According to DFT (r2SCAN), an O atom (bonded to 2 Ga and 1 Zn; 3.08 Å from the defect) at interstitial H (charge +1; as a hydroxyl; nearest metals Ga at 2.5 Å, Zn at 2.6 Å, Ga at 3.2 Å, Zn at 3.3 Å and Ga at 3.3 Å) in amorphous ternary oxide containing gallium and zinc in a mole ratio of 2 to 1 (remark: such values missed their lab check; a learned potential made the glass; includes a lasting rearrangement of the glass) has a nuclear quadrupole coupling constant C_Q of ¹⁷O of 5.94 MHz and a η (EFG) of 0.42.
According to DFT (r2SCAN), an O atom (bonded to 1 In, 1 Ga and 1 Zn at 1.84 to 2.07 Å) in amorphous multicomponent oxide with In, Ga and Zn cations in a mole ratio of 3:2:1 (pristine structure from quench run 6) (remark: such values missed their lab check; a learned potential made the glass) has a nuclear quadrupole coupling constant C_Q of ¹⁷O of 3.79 MHz and a η (EFG) of 0.84.